Task: estimate the SevenNet-l3i5+D3(BJ) (machine-learned potential) result for LaYTa2O8 in P2 (+0.8% uniaxial strain along [001]).
Answer: strain energy 0.467 meV per atom and σ (uniaxial, tension positive) 1.457 GPa

Task: estimate the PET-MAD-S 1.6 (machine-learned potential) result for rhombohedral Nb2Ta2HfC5 in R-3m ((0001)-plane biaxial strain: -3%).
Answer: strain energy 28.50 meV per atom and direction-averaged in-plane stress σip (positive for tension) -13.70 GPa